{"formula": "amorphous InGaZnO4 of low density (5.53 g/cm³)", "case": "O atom (bonded to 1 In, 1 Ga and 1 Zn at 1.81 to 2.13 Å), defect-free, quenched sample 4", "xc": "r2SCAN", "remark": "such values missed their lab check; a learned potential made the glass; the sign means little, as η is near 1", "electric quadrupole coupling constant C_Q of the O-17 nucleus [MHz]": 2.56, "EFG asymmetry parameter η": 0.91}